DFT results

[r²SCAN] amorphous oxide with a metal composition of In:Ga:Zn = 1:4:1, In atom (with a share of the trapped electrons; neighbours O at 2.16, 2.21 and 2.30 Å; nearest metal Ga at 2.99 Å; 3.71 Å from the defect) at interstitial H (charge -1; as a hydroxyl; nearest metals Ga at 2.4 Å, Ga at 2.7 Å, In at 2.8 Å, In at 3.0 Å and Ga at 3.1 Å) (remark: a learned potential made the glass; metals trap two of the electrons, and in HSE06 such forms are almost never as stable as charge +1): additional s electron count in the atom's sphere compared with its defect-free value = 0.28
[r²SCAN] amorphous Ga-Zn oxide (Ga:Zn = 1:1), Zn atom (with a share of the trapped electrons; neighbours O at 1.97, 1.99 and 2.05 Å; nearest metal Ga at 2.34 Å; 2.59 Å from the defect) at interstitial H (charge -1; as a hydroxyl; nearest metals Zn at 2.5 Å, Zn at 2.6 Å, Zn at 3.0 Å, Ga at 3.0 Å and Zn at 3.2 Å) (remark: a learned potential made the glass; metals trap two of the electrons): additional s electron count in the atom's sphere compared with its defect-free value = 0.10
[r²SCAN] non-crystalline Ga-Zn oxide of metal composition Ga:Zn = 1:5, Zn atom (with a share of the trapped electrons; neighbours O at 1.99, 1.99 and 2.00 Å; nearest metal Ga at 2.38 Å; 2.64 Å from the defect) at an O vacancy holding one H (charge -1; as H on metal; the missing O was bonded to 1 Ga and 3 Zn; nearest metals Ga at 1.7 Å, Zn at 1.8 Å, Zn at 2.3 Å, Zn at 2.6 Å and Zn at 3.1 Å) (remark: a learned potential made the glass; it may ionize in a larger cell; metals trap two of the electrons, and in HSE06 such forms are almost never as stable as charge +1): additional s electron count in the atom's sphere compared with its defect-free value = 0.06